Simulation summary

A (010) film of La2OS2 (about 8 Å thick (on the ordered crystal's own axes), with Te for the outermost S) was studied in HISS, where its ionization potential equals 4.9 eV.
Within DFT (PBEsol), monoclinic Al4 As1 P1 Sb2 (010) in No. 8 (8.3 Å film) is found to have an ionization potential of 5.2 eV.